Compound	Space group	Method	zz component of the Te electric-field-gradient tensor in its principal axis system [×10²¹ V/m²]	EFG asymmetry parameter η at the Te site
LaCaAsTe	R3m	r2SCAN+rVV10	0.62	0.00